First-principles data

When Nb4Sr2Ba3O15 (space group P3m1) is calculated with DD-PBE0, the calculated smallest valence-to-conduction band gap at the same k-point is 4.530 eV.